DFT-r2SCAN gives an In atom (bonded to 6 O; 3.18 Å from the defect) at interstitial H (charge +1; as a hydroxyl; nearest metals Zn at 2.4 Å, In at 2.6 Å, Ga at 2.6 Å, In at 2.8 Å and In at 2.9 Å) in amorphous phase of InGaZnO₄ (270 K/ps quench) (remark: not checked against measurements; a learned potential made the glass; without the cell's charged background, about 0.2 eV higher per unit of positive charge; with the core hole its sign may differ) an initial-state In 1s binding-energy shift (relative to its element's mean in the defect-free film) of 0.05 eV and an initial-state In 1s binding-energy shift (relative to the same atom without the defect) of 0.32 eV.
DFT-r2SCAN gives an In atom (bonded to 5 O; 3.01 Å from the defect) at interstitial H (charge -1; as a hydroxyl; nearest metals Zn at 2.5 Å, In at 2.6 Å, In at 2.6 Å, Zn at 2.9 Å and Ga at 3.0 Å) in In-Ga-Zn oxide (amorphous, 2:2:1 metal atomic ratio) (remark: not checked against measurements; a learned potential made the glass; metals trap two of the electrons, and in HSE06 such forms are almost never as stable as charge +1; includes a lasting rearrangement of the glass; without the cell's charged background, about 0.2 eV higher per unit of positive charge; with the core hole its sign may differ) an initial-state In 1s binding-energy shift (relative to its element's mean in the defect-free film) of 0.07 eV and an initial-state In 1s binding-energy shift (relative to the same atom without the defect) of 0.25 eV.
DFT-r2SCAN gives an In atom (bonded to 4 O; 3.94 Å from the defect) at an O vacancy (charge +2; the missing O was bonded to 3 In and 1 Zn; nearest metals Zn at 2.1 Å, In at 2.2 Å, In at 2.3 Å, In at 2.3 Å and Ga at 3.4 Å) in In-Ga-Zn oxide (amorphous, 10:1:1 metal atomic ratio) (remark: not checked against measurements; a learned potential made the glass; without the cell's charged background, about 0.2 eV higher per unit of positive charge; with the core hole its sign may differ) an initial-state In 1s binding-energy shift (relative to its element's mean in the defect-free film) of 0.39 eV and an initial-state In 1s binding-energy shift (relative to the same atom without the defect) of 0.00 eV.
DFT-r2SCAN predicts that an In atom (bonded to 4 O; 3.22 Å from the defect) at an O vacancy holding one H (charge +1; as H on metal; the missing O was bonded to 3 In and 1 Ga; nearest metals In at 2.1 Å, Ga at 2.1 Å, In at 2.4 Å, In at 2.6 Å and In at 3.3 Å) in amorphous indium gallium oxide with an atomic In:Ga ratio of 2:1 (remark: not checked against measurements; a learned potential made the glass; without the cell's charged background, about 0.2 eV higher per unit of positive charge; with the core hole its sign may differ) has an initial-state In 1s binding-energy shift (relative to its element's mean in the defect-free film) of 0.61 eV and an initial-state In 1s binding-energy shift (relative to the same atom without the defect) of 0.31 eV.
DFT-r2SCAN gives an In atom (bonded to 6 O; 3.90 Å from the defect) at interstitial H (charge -1; as H on metal; nearest metals In at 1.7 Å, In at 2.1 Å, In at 3.1 Å, Ga at 3.2 Å and Ga at 3.4 Å) in amorphous In-Ga-Zn oxide (In:Ga:Zn = 4:1:1) (remark: not checked against measurements; a learned potential made the glass; usually not the lowest form at this charge; without the cell's charged background, about 0.2 eV higher per unit of positive charge; with the core hole its sign may differ) an initial-state In 1s binding-energy shift (relative to its element's mean in the defect-free film) of -0.14 eV and an initial-state In 1s binding-energy shift (relative to the same atom without the defect) of -0.10 eV.
DFT-r2SCAN predicts that an In atom (bonded to 6 O; 3.09 Å from the defect) at interstitial H (charge +1; as a hydroxyl; nearest metals Zn at 2.2 Å, Zn at 2.5 Å, In at 2.6 Å, In at 2.7 Å and Ga at 2.9 Å) in In-Ga-Zn oxide (amorphous, 5:1:6 metal atomic ratio) (remark: not checked against measurements; a learned potential made the glass; without the cell's charged background, about 0.2 eV higher per unit of positive charge; with the core hole its sign may differ) has an initial-state In 1s binding-energy shift (relative to its element's mean in the defect-free film) of 0.13 eV and an initial-state In 1s binding-energy shift (relative to the same atom without the defect) of 0.13 eV.
DFT-r2SCAN predicts that an In atom (bonded to 5 O; 2.97 Å from the defect) at interstitial H (charge +1; as a hydroxyl; nearest metals In at 2.6 Å, In at 2.7 Å, Ga at 2.9 Å, In at 3.0 Å and Ga at 3.1 Å) in amorphous In-Ga-Zn oxide (In:Ga:Zn = 3:1:2) (remark: not checked against measurements; a learned potential made the glass; without the cell's charged background, about 0.2 eV higher per unit of positive charge; with the core hole its sign may differ) has an initial-state In 1s binding-energy shift (relative to its element's mean in the defect-free film) of 0.26 eV and an initial-state In 1s binding-energy shift (relative to the same atom without the defect) of 0.15 eV.
DFT-r2SCAN predicts that an In atom (bonded to 6 O; 3.74 Å from the defect) at an O vacancy holding one H (charge +1; as H on metal; the missing O was bonded to 3 In; nearest metals In at 1.9 Å, In at 2.0 Å, In at 2.9 Å, In at 3.6 Å and In at 3.7 Å) in non-crystalline In₂O₃ (remark: not checked against measurements; a learned potential made the glass; without the cell's charged background, about 0.2 eV higher per unit of positive charge; with the core hole its sign may differ) has an initial-state In 1s binding-energy shift (relative to its element's mean in the defect-free film) of 0.10 eV and an initial-state In 1s binding-energy shift (relative to the same atom without the defect) of 0.05 eV.